{"compound": "Sc4C2SbAs", "space_group": "P-6m2", "method": "PBEsol", "remark": "without LO-TO splitting", "highest-frequency Γ mode without LO–TO splitting [1/cm]": 550}
{"compound": "Al₂Te₃", "space_group": "Cc", "system": "P = 2 GPa", "method": "r2SCAN", "remark": "without LO-TO splitting", "highest-frequency Γ mode without LO–TO splitting [1/cm]": 370}
{"compound": "CaBiS₂Br", "space_group": "C2/m", "system": "(010) in-plane biaxial strain of +3%", "method": "PBEsol", "remark": "without LO-TO splitting", "highest-frequency Γ mode without LO–TO splitting [1/cm]": 290}
{"compound": "SrSe₄", "space_group": "Cmmm", "method": "PBEsol", "remark": "without LO-TO splitting", "highest-frequency Γ mode without LO–TO splitting [1/cm]": 267}